GGA-PBEsol predicts that CeLaSb₂Te₂ (space group No. 99) (remark: doubtful) has a density of states within about 0.4 eV of the Fermi energy of 1.013 states/eV per atom and a spin polarisation near the Fermi level of 50.73 %. GGA-PBE gives Ti₂PBr (space group No. 187) a cell length a of 3.369 Å and a c lattice constant of 6.927 Å. GGA-PBE predicts that the (0001) surface of alpha-Ti (space group P63/mmc) (15.8 Å film) has a density of states within about 0.2 eV of the Fermi energy of 1.308 states/eV per atom. GGA-PBEsol predicts that a neutral Zn-on-Zr antisite defect (Zn_Zr) in ZrZn₂Ga (space group No. 123) (supercell size: 32 atoms, reference: pure elements) (remark: doubtful) has a formation enthalpy of 3.14 eV. r²SCAN gives a neutral Ce-site vacancy (V_Ce) in CeAgZnAs₂ (space group No. 156) (supercell size: 30 atoms, reference: pure elements) (remark: doubtful: it includes the strain energy of another functional's geometry) a formation enthalpy of 3.54 eV. SCAN predicts that an As-for-S substitution (As_S) (site 3 of 4) in NbW₃S₈ (space group No. 25) (1 of 16 replaced) (remark: doubtful) has a density of states within about 0.4 eV of the Fermi energy of 0.332 states/eV per atom. rVV10 gives a nanosheet of MnFePBr (space group No. 25) (3L) an average distance from each atom to its closest neighbor of 2.343 Å, a distance between the outermost atomic planes of 14.99 Å and an average interlayer spacing of 5.869 Å. RPBE gives the (111) surface of W (space group Im-3m) (21.1 Å film) (remark: doubtful: it includes the strain energy of another functional's geometry) a γ_surf of 3.51 J/m^2. When W (Im-3m) is measured, the mean surface energy is 3 J/m². MACE-MPA-0 (machine-learned potential) predicts that orthorhombic dicadmium stannate(010) (5.0 Å thick) has a γ_surf of 0.82 J/m^2. r²SCAN gives a (10-10) film of AuZnGa (about 12 Å thick (on the ordered crystal's own axes), with Ag for the outermost Au) a WF of 4.55 eV. GGA-PBE predicts that a neutral Zn vacancy in chalcopyrite ZnGeAs2 (space group I-42d) (32-atom cell, from the pure elements) (remark: doubtful: it includes the strain energy of another functional's geometry) has a formation enthalpy of 1.58 eV. PBE0@PBE gives the (001) surface of LiH (space group Fm-3m) (10.1 Å film) a computed Eg of 3.90 eV. DFT-LDA gives ordered InSb₀.₇₅P₀.₂₅ (space group No. 215) (remark: doubtful) a G_Hill of 19.07 GPa, a Young's modulus E in the Hill approximation of 51.01 GPa, an ω_max(Γ) of the simulation cell of 281.6 cm^-1, a Hill-averaged Poisson ratio of 0.337, a Vickers hardness predicted by an empirical model of 2.880 GPa and a polycrystalline longitudinal elastic wave velocity vl of 3.708 km s⁻¹. GGA-PBEsol gives H substituting for O (next to 3 Mg and 1 Zn) in MgZn2O3 (space group P3m1) (1 in 12) a ΔE_sub of 5.38 eV. PBE+U gives a Ga-for-Ni substitution (Ga_Ni) in NiO (nickelous oxide) (space group No. 166) (1 of 14 replaced) (remark: doubtful: the moment doesn't fit the electron count, so bands are partly filled on this k-mesh) a total spin magnetic moment of the cell of 1.219 μB and a largest on-site spin moment of 1.706 μB. HSE06@PBE predicts that SnSi₂(010) (space group No. 44) (hydrogen-terminated film, 6.2 Å thick) has a computed lowest direct bandgap of 1.715 eV. MACE-MPA-0 (machine-learned potential) gives W₅Mo₂(100) (space group No. 69) (7.9 Å thick) a γ_surf of 3.81 J/m^2. PET-MAD-S 1.6 (machine-learned potential) predicts that Co₂NiSi₆(112̄0) (space group No. 164) (5.6 Å thick) has a γ_surf of 1.78 J/m^2. GGA-PBEsol gives PtCu₃(111) (space group No. 221) (6.5 Å thick) (remark: doubtful: it includes the strain energy of another functional's geometry) a γ_surf of 1.73 J/m^2. GGA-PBEsol predicts that caesium silver indium chloride double perovskite (space group No. 225) (remark: doubtful) has an orientationally averaged electronic relative permittivity εr,∞ of 3.993 and a long-wavelength index of refraction (isotropic average) of 1.998. GGA-PBEsol gives a neutral Al-site vacancy (V_Al) (site 1 of 2) in GaAl₂As₃ (space group No. 156) (+1% biaxial strain in the (0001) plane (cubic {111}), 54-atom supercell) a computed gap between the highest occupied and lowest unoccupied levels of 0.000 eV. PET-OMAD-S (machine-learned potential) predicts that YAl₂InN₄ (space group No. 47) has an ω_max(Γ) of the simulation cell of 695.7 cm^-1. GGA-PBE predicts that a neutral Ta vacancy (11-fold site) in Ta5Si3 (space group Fmmm) (32-atom cell) has a density of states within about 0.4 eV of the Fermi energy of 0.357 states/eV per atom. GGA-PBE gives Co2Cr3FeO8 (space group R-3m) (remark: not the ground state) a computed Eg of 0.00 eV. WC gives CoAl₃ (space group No. 123) a density of states within about 0.4 eV of the Fermi energy of 0.476 states/eV per atom. PET-OMAD-S (machine-learned potential) predicts that CaMg₂Bi₂(112̄0) (space group No. 164) (7.2 Å thick) has a γ_surf of 0.59 J/m^2. DFT-LDA gives the (100) surface of AuCuBi (space group P4/nmm) (10.5 Å film) a density of states within about 0.2 eV of the Fermi energy of 0.368 states/eV per atom. GGA-PBE gives a Pb-for-Ta substitution (Pb_Ta) in TaNbCN (space group No. 156) (1 of 9 replaced) a cell length a of 3.074 Å, a c lattice constant of 5.504 Å, a ⟨dNN⟩ (dopant site, 6-fold coordination) of 2.449 Å and a relative variation of the volume per atom of 2.717 %. GGA-PBEsol gives W₃SiC₄ (space group No. 215) a ρ_calc of 10.72 g/cm3, an average distance from each atom to its closest neighbor of 1.934 Å, a cell length a of 4.598 Å, an average distance d_avg from Si to the 4 nearest atoms of 1.874 Å and an average distance d_avg from W to the 4 nearest atoms of 2.033 Å. MACE-MPA-0 (machine-learned potential) gives Pt₂Si₃(0001) (space group No. 194) (6.0 Å thick) a γ_surf of 1.38 J/m^2. PBE0 predicts that Si₂Ge₃C₃ (space group No. 160) (remark: doubtful: it includes the strain energy of another functional's geometry) has a mixing enthalpy with respect to P4̄3m Si₅C₃ and P4̄3m Ge₅C₃ of 42.35 meV/atom. PBE+D3(BJ) gives a neutral Ti-site vacancy (V_Ti) in 1T-titanium disulphide ((0001)-oriented, in-plane biaxial strain of +1.5%, supercell size 27 atoms) a mean outward NN displacement Δr around the defect of -0.026 Å and a largest atomic shift in the host crystal of 0.087 Å.